compound & symmetry & system & functional & remark & result \\
\hline
Mo2TaVC2 & Cm & on the lattice of Ti2TaVC2 & r2SCAN+SOC & - & near-Fermi-level density of states (DOS, window half-width ≈ 0.2 eV) 0.593 states/eV per atom \\
rock-salt scandium mononitride & Fm-3m, cubic & biaxially strained by -3% in the (110) plane & OFR2 & - & near-Fermi-level density of states (DOS, window half-width ≈ 0.2 eV) 0.022 states/eV per atom; ΔE vs. the undeformed cell 34.09 meV atom⁻¹; mean in-plane stress (negative in compression) -16.45 GPa \\
Ni2AuCu & Cmmm & - & WC & - & near-Fermi-level density of states (DOS, window half-width ≈ 0.2 eV) 1.254 states/eV per atom; spin polarization around the Fermi energy -53.68 %; largest atomic spin magnetic moment 0.302 μ_B \\
Ag2Si & P4/nmm, tetragonal & - & HSE12s & - & near-Fermi-level density of states (DOS, window half-width ≈ 0.2 eV) 0.326 states/eV per atom \\
CaCu2Ga2La & P-3m1, trigonal & constrained to the SrCaCu2Ga2 lattice & DFT-PBEsol & - & near-Fermi-level density of states (DOS, window half-width ≈ 0.2 eV) 0.941 states/eV per atom; direction-averaged Drude plasma frequency 4.517 eV; Drude plasma frequency for light polarized in the basal plane 4.843 eV; bare c-axis plasma frequency ωp,c 3.781 eV; orientationally averaged ρλ figure of merit 10.99 10⁻¹⁶ Ω m²; ρλ figure of merit for basal-plane transport 9.958 10⁻¹⁶ Ω m² \\
GeSbTe3 & R3m, rhombohedral & - & DFT-HSE06 & - & near-Fermi-level density of states (DOS, window half-width ≈ 0.2 eV) 0.485 states/eV per atom \\
delta-titanium mononitride & - & [001]–[110] shear strain: +3.6% & DFT-HSE06 & - & near-Fermi-level density of states (DOS, window half-width ≈ 0.2 eV) 0.328 states/eV per atom; Fermi-surface average of vF 9.005 10⁵ m/s \\
CoB (cobalt monoboride) & Pnma, orthorhombic & biaxially strained by -1.6% in the (001) plane & DFT (LDA) & - & near-Fermi-level density of states (DOS, window half-width ≈ 0.2 eV) 0.187 states/eV per atom \\
Al2BOs2Y & P4/mmm, tetragonal & - & TM & - & near-Fermi-level density of states (DOS, window half-width ≈ 0.2 eV) 0.375 states/eV per atom \\
AgCdIn2Pt2 & P-4m2, tetragonal & - & vdW-DF-cx & - & near-Fermi-level density of states (DOS, window half-width ≈ 0.2 eV) 0.439 states/eV per atom \\
Ag2CuSn & Pmmm, orthorhombic & - & DFT-r2SCAN & - & near-Fermi-level density of states (DOS, window half-width ≈ 0.2 eV) 0.287 states/eV per atom; Fermi-surface average of vF 11.69 10⁵ m/s; direction-averaged Drude plasma frequency 8.241 eV; orientationally averaged ρλ figure of merit 8.967 10⁻¹⁶ Ω m² \\
SnPtS2Te2 & P3m1 & - & DFT-HSE06 & - & near-Fermi-level density of states (DOS, window half-width ≈ 0.2 eV) 0.248 states/eV per atom \\
ReAlPb & P4/nmm & - & vdW-DF3-opt1 & - & near-Fermi-level density of states (DOS, window half-width ≈ 0.2 eV) 0.623 states/eV per atom \\
Ge2Ir6Si & P-6, hexagonal & - & DFT (LDA) & - & near-Fermi-level density of states (DOS, window half-width ≈ 0.2 eV) 0.958 states/eV per atom \\
SeSnTe & P-3m1, trigonal & biaxially strained by -1.5% in the (0001) plane & HISS & - & near-Fermi-level density of states (DOS, window half-width ≈ 0.2 eV) 0.295 states/eV per atom \\
AlIn2Sc & P4/mmm, tetragonal & constrained to the YIn2Al lattice & HSE12s & - & near-Fermi-level density of states (DOS, window half-width ≈ 0.2 eV) 0.525 states/eV per atom \\
GaGeNb2Sb2 & P-4m2, tetragonal & - & mBEEF & - & near-Fermi-level density of states (DOS, window half-width ≈ 0.2 eV) 0.334 states/eV per atom \\
HfCrPt4 & Pmmm & - & DFT-HSE06 & not the ground state & near-Fermi-level density of states (DOS, window half-width ≈ 0.2 eV) 0.449 states/eV per atom; spin polarization around the Fermi energy 18.85 %; largest atomic spin magnetic moment 3.421 μ_B \\
RhTa3 & Fm-3m, cubic & - & MS0 & - & near-Fermi-level density of states (DOS, window half-width ≈ 0.2 eV) 0.438 states/eV per atom; Fermi-surface average of vF 3.852 10⁵ m/s \\
CaPt2SnZr & I-4m2, tetragonal & - & DFT-HSE06 & - & near-Fermi-level density of states (DOS, window half-width ≈ 0.2 eV) 0.496 states/eV per atom \\
BaMg2AgIn & I4mm & - & DFT-PBEsol & - & near-Fermi-level density of states (DOS, window half-width ≈ 0.2 eV) 0.779 states/eV per atom; G_VRH 11.85 GPa; polycrystalline Young's modulus (Hill) 32.26 GPa; C11 44.12 GPa; C12 33.83 GPa; C13 35.47 GPa \\
Al3Ba2Ge & P-6m2, hexagonal & - & DFT-r2SCAN & - & near-Fermi-level density of states (DOS, window half-width ≈ 0.2 eV) 0.588 states/eV per atom; direction-averaged Drude plasma frequency 2.983 eV; Drude plasma frequency for light polarized in the basal plane 3.554 eV; bare c-axis plasma frequency ωp,c 1.199 eV; orientationally averaged ρλ figure of merit 24.31 10⁻¹⁶ Ω m²; ρλ figure of merit for basal-plane transport 17.28 10⁻¹⁶ Ω m² \\
Rh3Sn & P63/mmc, hexagonal & constrained to the Ni3Sn lattice & DFT-HSE06 & doubtful & near-Fermi-level density of states (DOS, window half-width ≈ 0.2 eV) 0.441 states/eV per atom \\
MnAu5 & P-62m & - & r2SCAN+rVV10 & - & near-Fermi-level density of states (DOS, window half-width ≈ 0.2 eV) 0.335 states/eV per atom; spin polarization around the Fermi energy -20.13 %; largest atomic spin magnetic moment 4.406 μ_B \\